Calculated properties

monoclinic ScTaO4 (scandium tantalate) (#4) by DFT-PBEsol => computed band gap 3.12 eV
ScZrBi, (001) film, about 8 Å thick (on the ordered crystal's own axes), with Lu for the outermost Sc by mTASK => work function 1.35 eV
CaC2-type barium peroxide by DFT-HSE06 => lattice constant a 3.805 Å, lattice constant c 6.857 Å, density 5.664 g/cm³, mean distance to the nearest neighbour 1.872 Å, mean distance from Ba to its 10 nearest neighbours 2.770 Å [lab value: a = 3.806, c = 6.841 Å (C11), density = 5.43 g/cm³ (tetragonal)]
hexagonal Mo6BaTe6 (#174), neutral V_{Te} center (site 1 of 2), periodic cell with 26 atoms by DFT-HSE06 => computed widest gap near the Fermi level 0.292 eV, computed gap between filled and empty levels 0.292 eV
(100) tetragonal ZnCuMg6 surface (#139), 6.6 Å thick film by HISS => density of states within about 0.2 eV of the Fermi level 0.353 states/eV per atom
Ca3ZnAl3Ge2 (P31m), Cu substituting for Ge, 1 in 6 by DFT-r2SCAN => density of states within about 0.4 eV of the Fermi level 0.309 states/eV per atom
Sc2In2S (R-3m), (11-20) surface, 8.7 Å film by DFT (LDA) => density of states within about 0.2 eV of the Fermi level 0.765 states/eV per atom
tetragonal Ni5Pt2Fe3 (#123) by DFT-PBEsol => lattice constant a 2.579 Å, lattice constant c 17.66 Å
ZrNb4Mn5 (P4/mmm) by MACE-MPA-0 (machine-learned potential) (remark: without LO-TO splitting) => highest zone-center phonon 266 cm-1
(100) tetragonal NpAsS surface (#129), 5.7 Å thick film by MS1 => magnetic moment 1.11 μB/atom
orthorhombic ordered Co2VSi1.5Ge0.5 (#38) by r2SCAN+rVV10 (remark: doubtful: it includes the strain energy of another functional's geometry) => formation energy -0.19 eV/atom
triclinic TiMgSiO5 (#1) by DFT-HSE06 => computed widest gap near the Fermi level 4.544 eV, computed gap between filled and empty levels 4.544 eV
(010) monoclinic ordered GaP0.5As0.5 surface (#11), 9.8 Å thick film by DFT-HSE06 => computed band gap 1.36 eV [lab value: bulk GaP0.5As0.5 (alloy, F-43m): band gap = 2.05 eV]
trigonal In4Cu3Ni5 (#156), Pb_{In} center (next to 3 Cu, 3 In and 8 Ni), sublattice concentration 1/12 by DFT-PBEsol => density of states within about 0.4 eV of the Fermi level 0.563 states/eV per atom
cubic PdFe2 (#227), neutral Pd_{Fe} center, Pd-rich limit, 24-atom supercell by DFT-PBEsol => formation energy 0.55 eV
V3Al2C (P4132), B substituting for C, 1 in 4 by DFT-PBEsol => substitution energy 0.55 eV